crystal  case  method  remark  result
H2SO4-assisted hydrolysis of the Si–O bond in the SiO2 cluster model SiF3-OSiH3 in aqueous solution  3 additional explicit water molecules, 1 M preassociated etchant, associative pathway  ωB97M-V/SMD//B3LYP-D4  this method missed its lab check; no saddle was found, so a constrained structure stands in for it  G_rel of the 4th TS (Si–O bond-breaking step, 25 °C, separated reactants as reference) 44.9 kJ/mol
OH⁻-induced splitting of Si(NH2)3-N(CH3)SiH3 (SiCN model cluster) at its Si–N bond under aqueous conditions  plus 3 explicit H2O, etchant conc. 1 M, proceeding associatively  LC-ωPBE-D3(BJ)/SMD//B3LYP-D4  this method missed its lab check  Gibbs energy of the fourth transition state relative to the separated reactants (Si-N breaks and 2 H transfers, 25 °C) 61.9 kJ/mol; relative Gibbs energy of the post-reaction complex (25 °C, separated reactants as zero) -21.3 kJ/mol
the aqueous cleavage of the Si-O bond of Si(OSiH3)F2-OSiH3 (a cluster model of SiO2) by F⁻  3 further explicit waters, etchant at 1 mol/L, associative path  DLPNO-CCSD(T)/CBS//B3LYP-D4 plus ωB97M-V/SMD solvation  this method missed its lab check  G_rel of the 4th TS (Si–O bond-breaking step, 25 °C, separated reactants as reference) 44.0 kJ/mol; relative Gibbs energy of the post-reaction complex (25 °C, separated reactants as zero) 8.3 kJ/mol
the aqueous cleavage of the Al-O bond of Al(OH)2(H2O)-OSi(OH)3 (a cluster model of a silicate of Al) by HF2⁻  3 further explicit waters, etchant at 1 mol/L, a path on which the metal first binds the new group  ωB97M-V/SMD//B3LYP-D4  this method missed its lab check; in ωB97M-V/SMD it lies below a neighboring minimum, so is no barrier from that side; includes the metal's uptake of water; the metal may hold too few waters; forms with a further bridge, which can be much lower, were left out  G_rel of the 4th TS (Al–O bond-breaking step, 25 °C, separated reactants as reference) -46.8 kJ/mol
aqueous reaction Si(NHSiH3)(OSiH3)(OH)-OSiH3 + H3O⁺ (acid hydrolysis of the Si-O bond, silicon oxynitride cluster model)  plus 3 explicit H2O, etchant conc. 1 M, proceeding associatively  ωB97M-V/C-PCM//B3LYP-D4  this method missed its lab check  G_rel of the 4th TS (Si–O bond-breaking step, 25 °C, separated reactants as reference) 48.5 kJ/mol; relative Gibbs energy of the post-reaction complex (25 °C, separated reactants as zero) 41.6 kJ/mol
combined attack of HF(aq) and H3O⁺(aq) that cleaves the Si–N bond in silicon nitride modeled as the cluster Si(NHSiH3)2F-NHSiH3  3 additional explicit water molecules, 1 M preassociated etchant, associative pathway  DLPNO-CCSD(T)/CBS//B3LYP-D4 plus ωB97M-V/SMD solvation  this method missed its lab check; in ωB97M-V/SMD it lies below a neighboring minimum, so is no barrier from that side  ΔG(TS4) vs. separated reactants (H transfer, 25 °C) -41.0 kJ/mol
the aqueous cleavage of the Ge-O bond of Ge(OH)3-OSi(OH)3 (a cluster model of SiGe's oxide) by water  3 further explicit waters, in pure water, associative path  ωB97M-V/SMD//B3LYP-D4  this method missed its lab check; the vibrations don't confirm a saddle  G_rel of the 4th TS (Ge–O bond-breaking step, 25 °C, separated reactants as reference) 37.4 kJ/mol
Si-Si bond hydrolysis (Si cluster model: Si(OH)3-SiH3, assisting base: ethylenediamine, solvent: water)  plus 3 explicit H2O, etchant conc. 1 M, proceeding associatively  LC-ωPBE-D3(BJ)/SMD//B3LYP-D4  this method missed its lab check  ΔG(TS4) vs. separated reactants (H transfer, 25 °C) 17.7 kJ/mol; relative Gibbs energy of the post-reaction complex (25 °C, separated reactants as zero) -104.1 kJ/mol
H3PO4-induced splitting of the Si–N bond in a water-solvated silicon nitride cluster (Si(NHSiH3)(NH2)2-NH2)  plus 3 explicit H2O, etchant conc. 1 M, proceeding associatively  ωB97M-V/SMD//B3LYP-D4  this method missed its lab check  G_rel (TS4, Si-O formation, 25 °C, zero at separated reactants) -24.6 kJ/mol; ΔG(separated reactants → adduct Int4) at 25 °C -103.7 kJ/mol; Gibbs free energy of the fifth transition state (Si–N bond cleavage) relative to the separated reactants at 25 °C -67.3 kJ/mol; relative Gibbs energy of the post-reaction complex (25 °C, separated reactants as zero) -115.6 kJ/mol
F⁻ attack on a Ge(OH)F2-OGe(OH)3 cluster representing GeO2 with Ge–O bond rupture in aqueous medium  plus 3 explicit H2O, etchant conc. 1 M, proceeding associatively  r²SCAN-D4/SMD//B3LYP-D4  this method missed its lab check  G_rel of the 4th TS (Ge–O bond-breaking step, 25 °C, separated reactants as reference) -32.7 kJ/mol; relative Gibbs energy of the post-reaction complex (25 °C, separated reactants as zero) -50.4 kJ/mol
the aqueous cleavage of the Si-O bond of Si(OSiH3)2F-OSiH3 (a cluster model of SiO2) by water  3 further explicit waters, in pure water, associative path  r²SCAN-D4/SMD//B3LYP-D4  this method missed its lab check  G_rel of the 4th TS (Si–O bond-breaking step, 25 °C, separated reactants as reference) 52.1 kJ/mol; relative Gibbs energy of the post-reaction complex (25 °C, separated reactants as zero) 23.5 kJ/mol
GaCl2(H2O)-PH2 + H2O2 reaction in water (Ga–P bond oxidation, cluster model of GaP)  1 M etchant, +3 explicit H2O, multi-step oxidation  LC-ωPBE-D3(BJ)/SMD//B3LYP-D4  this method missed its lab check; includes the metal's uptake of water; the metal may hold too few waters  G_rel of the 4th TS (Ga–P bond-breaking step, 25 °C, separated reactants as reference) -308.6 kJ/mol; relative Gibbs energy of the post-reaction complex (25 °C, separated reactants as zero) -343.7 kJ/mol